First-principles data

According to ωB97M-V/SMD//B3LYP-D4 with no outer waters, the aqueous equilibrium [Ge(OH)4] + C6H6O ⇌ [Ge(C6H5O)(OH)3(H2O)] (ligand, in any protonation state: phenolate) (remark: not checked against measurements, and ωB97M-V/SMD's mean absolute error on binding constants is 9.3 log units) has a log K at 25 °C of -6.7 and a ΔG° of reaction at 25 °C of 38.3 kJ/mol.
According to PBE0-D3(BJ)/SMD//B3LYP-D4 with 12 explicit outer waters, the reaction [ReO3(OH)(H2O)] + C6H6O2 ⇌ [ReO3(C6H5O2)(H2O)] + H2O in aqueous solution (ligand, in any protonation state: catecholate) (remark: not checked against measurements, and ωB97M-V/SMD's mean absolute error on binding constants is 2.5 log units; a species may have a lower form; a species often fell apart among outer waters) has a log K at 25 °C of 1.4.
At the ωB97M-V/SMD//B3LYP-D4 with 12 explicit outer waters level, the aqueous-phase reaction [Zr(OH)2(H2O)6]²⁺ + C2H4O2 → [Zr(C2H3O2)(OH)(H2O)5]²⁺ + 2 H2O (ligand, in any protonation state: acetate) (remark: not checked against measurements, and ωB97M-V/SMD's mean absolute error on binding constants is 2.5 log units) shows a log K at 25 °C of 3.3 and a ΔG° of reaction at 25 °C of -18.9 kJ/mol.
According to PBE0-D3(BJ)/SMD//B3LYP-D4 with 12 explicit outer waters, the aqueous equilibrium [WO3(H3SiO4)]⁻ + H4SiO4 + H2O ⇌ [WO2(H3SiO4)2(OH)(H2O)]⁻ (ligand, in any protonation state: silicate) (remark: not checked against measurements, and ωB97M-V/SMD's mean absolute error on binding constants is 2.5 log units) has a log K at 25 °C of -5.2.
At the ωB97M-V/SMD//B3LYP-D4 with 12 explicit outer waters level, the reaction [Zr(OH)4(H2O)2] + C7H6O2 ⇌ [Zr(C7H5O2)(OH)3(H2O)2] + H2O in aqueous solution (ligand, in any protonation state: benzoate) (remark: not checked against measurements, and ωB97M-V/SMD's mean absolute error on binding constants is 2.5 log units) shows a log K at 25 °C of 3.6 and a ΔG° of reaction at 25 °C of -20.3 kJ/mol.
According to ωB97M-V/SMD//B3LYP-D4 with 12 explicit outer waters plus a DLPNO-CCSD(T) correction found without them, the reaction [B(H3SiO4)(OH)2] + H4SiO4 ⇌ [B(H3SiO4)2(OH)] + H2O in aqueous solution (ligand, in any protonation state: silicate) (remark: not checked against measurements, and ωB97M-V/SMD's mean absolute error on binding constants is 2.5 log units) has a log K at 25 °C of -2.2.
According to LC-ωPBE-D3(BJ)/SMD//B3LYP-D4 with no outer waters, the reaction [TiO(H2O)5]²⁺ + C9H7NO ⇌ [TiO(C9H7NO)(H2O)4]²⁺ + H2O in aqueous solution (ligand, in any protonation state: 8-hydroxyquinolinate) (remark: not checked against measurements, and ωB97M-V/SMD's mean absolute error on binding constants is 9.3 log units) has a log K at 25 °C of 4.1.
According to PBE0-D3(BJ)/SMD//B3LYP-D4 with 12 explicit outer waters, the reaction [TaO(OH)3(H2O)2] + C6H6O3 ⇌ [Ta(C6H5O3)(OH)4] + 2 H2O in aqueous solution (ligand, in any protonation state: maltolate) (remark: not checked against measurements, and ωB97M-V/SMD's mean absolute error on binding constants is 2.5 log units) has a log K at 25 °C of 8.2.
At the ωB97M-V/SMD//B3LYP-D4 with 12 explicit outer waters level, the reaction [Ge(OH)4] + C4H6O5 ⇌ [Ge(C4H5O5)(OH)3] + H2O in aqueous solution (ligand, in any protonation state: L-malate) (remark: not checked against measurements, and ωB97M-V/SMD's mean absolute error on binding constants is 2.5 log units) shows a log K at 25 °C of 0.3 and a ΔG° of reaction at 25 °C of -1.5 kJ/mol.
According to ωB97M-V/SMD//B3LYP-D4 with no outer waters, the reaction [TiO(C2H5NO2)(H2O)4]²⁺ + C2H5NO2 ⇌ [TiO(C2H5NO2)2(H2O)3]²⁺ + H2O in aqueous solution (ligand, in any protonation state: glycinate) (remark: not checked against measurements, and ωB97M-V/SMD's mean absolute error on binding constants is 9.3 log units) has a log K at 25 °C of 7.5 and a ΔG° of reaction at 25 °C of -42.8 kJ/mol.
At the ωB97M-V/SMD//B3LYP-D4 with 12 explicit outer waters level, the reaction [Zr(OH)4(H2O)2] + C7H5NO4 ⇌ [Zr(C7H3NO4)(OH)2(H2O)2] + 2 H2O in aqueous solution (ligand, in any protonation state: dipicolinate) (remark: not checked against measurements, and ωB97M-V/SMD's mean absolute error on binding constants is 2.5 log units) shows a log K at 25 °C of 18.0 and a ΔG° of reaction at 25 °C of -103.0 kJ/mol.
According to PBE0-D3(BJ)/SMD//B3LYP-D4 with no outer waters, the reaction of [Ge(OH)5]⁻ with C2H4O3 in water to give [Ge(C2H2O3)(OH)3]⁻ and 2 H2O (ligand, in any protonation state: glycolate) (remark: not checked against measurements, and ωB97M-V/SMD's mean absolute error on binding constants is 9.3 log units) has a log K at 25 °C of 11.8.
At the ωB97M-V/C-PCM//B3LYP-D4 with no outer waters level, the aqueous equilibrium [TiO(H2O)5]²⁺ + C6H6O ⇌ [Ti(C6H5O)(OH)(H2O)4]²⁺ + H2O (ligand, in any protonation state: phenolate) (remark: not checked against measurements, and ωB97M-V/SMD's mean absolute error on binding constants is 9.3 log units) shows a log K at 25 °C of -2.8.
At the ωB97M-V/SMD//B3LYP-D4 with 12 explicit outer waters plus a DLPNO-CCSD(T) correction found without them level, the formation of [Ge(C6H5O)(OH)5]²⁻ from [Ge(OH)6]²⁻ and C6H6O in aqueous solution with release of H2O (ligand, in any protonation state: phenolate) (remark: not checked against measurements, and ωB97M-V/SMD's mean absolute error on binding constants is 2.5 log units) shows a log K at 25 °C of 2.3.